DFT results

Within PBEsol, polar orthorhombic (Pca21) ZrO2 with Sr on 6.25% of the cation sites and compensating vacancies on 3.12% of the O sites ((111) film at -2% biaxial strain, one quasi-random Zr30Sr2O62 cell, lowest unconstrained path found for polarization reversal in 32 formula units) (remark: not checked against measurements; the path passes a structure below both polar states) is found to have a polarization switching barrier of 19.8 meV per formula unit.
Within PBEsol, polar orthorhombic (Pca21) HfO2 with Al on 3.12% of the cation sites and V on 3.12% of the cation sites (stress-free, one quasi-random Hf30AlVO64 cell, uniform polarization reversal with oxygen crossing the cation planes, through Pbcm) (remark: not checked against measurements) is found to have a polarization switching barrier of 155.0 meV per formula unit, an energy of the switched state referenced to the as-built state, dopants staying on the same sites of -2.4 meV per formula unit and a Ps along c (ΔP/2) of 74.1 μC/cm².
wurtzite ZnO with Li on 4.17% of the cation sites and Sc on 4.17% of the cation sites (stress-free, one quasi-random Zn44Li2Sc2O48 cell, uniform polarization reversal through the layered hexagonal structure) was studied in PBEsol (remark: not checked against measurements), where its polarization switching barrier equals 94.1 meV per formula unit, its energy of the switched state referenced to the as-built state, dopants staying on the same sites equals -0.1 meV per formula unit and its Ps along c (ΔP/2) equals 84.3 μC/cm².
Within HSE06 on r²SCAN+rVV10 geometries, HfO2 in the polar orthorhombic Pca2_1 structure with N substituted on 1.56% and F on 1.56% of the anion sites (stress-free Hf32O62NF supercell, uniform ferroelectric switching through the tetragonal phase) (remark: not checked against measurements) is found to have a polarization switching barrier of 81.4 meV per formula unit.
HfO2 in the polar orthorhombic Pca2_1 structure with N substituted on 3.12% and H on 3.12% of the anion sites (uniform switching with interconversion of polar and spacer layers, Hf32O60N2H2 supercell, no external stress) was studied in HSE06 on r²SCAN+rVV10 geometries (remark: not checked against measurements; may be too low, as this method's own top may lie elsewhere; another path to the same state is lower), where its polarization switching barrier equals 75.2 meV per formula unit.
ZrO2, polar orthorhombic phase (Pca21) ((101)-oriented layer strained biaxially by -1%, whole-crystal polarization flip by way of the tetragonal polymorph) was studied in LDA (remark: not checked against measurements), where its polarization switching barrier equals 42.8 meV per formula unit and its Ps along c (ΔP/2) equals 58.8 μC/cm².
Within LDA, Hf0.5Zr0.5O2, polar orthorhombic Pca21 structure, O sublattice 1.56% vacant with no charge compensation (Hf16Zr16O63 SQS (one configuration), (111) film strained biaxially by -2%, collective polarization reversal, o-t-o path) (remark: not checked against measurements) is found to have a polarization switching barrier of 51.6 meV per formula unit, an energy of the switched state referenced to the as-built state, dopants staying on the same sites of 2.2 meV per formula unit and a Ps along c (ΔP/2) of 61.7 μC/cm².
Within r²SCAN+rVV10, Ca/Ti co-substituted wurtzite AlN with cation-site fractions of 8.33% Ca and 8.33% Ti ((0001) film, +2% biaxial strain, one Al40Ca4Ti4N48 SQS, lowest-barrier unconstrained switching path found, 48 f.u.) (remark: not checked against measurements) is found to have a polarization switching barrier of 65.4 meV per formula unit.
Within r²SCAN+rVV10, wurtzite AlN with Zn on 16.7% of the cation sites and Si on 16.7% of the cation sites ((0001) film at 0% biaxial strain, one quasi-random Al32Zn8Si8N48 cell, lowest unconstrained path found for polarization reversal in 48 formula units) (remark: not checked against measurements) is found to have a polarization switching barrier of 93.0 meV per formula unit.
Within r2SCAN, polar orthorhombic (Pca21) ZrO2 with Zn on 6.25% of the cation sites and Mo on 6.25% of the cation sites (stress-free, one quasi-random Zr28Zn2Mo2O64 cell, uniform polarization reversal with the polar and spacer layers swapping roles) (remark: not checked against measurements) is found to have a polarization switching barrier of 14.9 meV per formula unit, an energy of the switched state referenced to the as-built state, dopants staying on the same sites of 4.7 meV per formula unit and a Ps along c (ΔP/2) of 41.6 μC/cm².
polar orthorhombic (Pca21) Hf0.5Zr0.5O2 with Ti on 12.5% of the cation sites ((111) film at +2% biaxial strain, one quasi-random Hf14Zr14Ti4O64 cell, lowest unconstrained path found for polarization reversal in 32 formula units) was studied in PBEsol (remark: not checked against measurements), where its polarization switching barrier equals 24.8 meV per formula unit.
Within LDA, Mg-substituted wurtzite ZnS (50% cation-site substitution) (0 GPa, one Zn24Mg24S48 quasirandom supercell, lowest of the unconstrained ferroelectric switching paths found, 48 formula units) (remark: not checked against measurements) is found to have a polarization switching barrier of 67.9 meV per formula unit.